Simulation summary

| Crystal | Functional | Vertical trap depth of the first electron [eV] |
|---|---|---|
| HfO2 with a vacant four-coordinated site next to lanthanum and strontium under Δμ(O) = −1 eV conditions | VASP (HSE06 single points, Freysoldt) | 2.42 |